First-principles data

We ran HSE06 on r2SCAN geometries on an O atom (bonded to 3 In and 1 Ga; to 2 In and 1 Ga without the defect; 3.33 Å from the defect) at interstitial H (charge -1; as a hydroxyl; nearest metals In at 2.7 Å, In at 2.9 Å, Ga at 3.1 Å, Ga at 3.2 Å and In at 3.2 Å) in amorphous In-Ga-Zn oxide (In:Ga:Zn = 1:2:1) (remark: such values missed their lab check; a learned potential made the glass; metals trap two of the electrons, and in HSE06 such forms are almost never as stable as charge +1; includes a lasting rearrangement of the glass) and found that its quadrupole coupling C_Q of ¹⁷O is 2.65 MHz.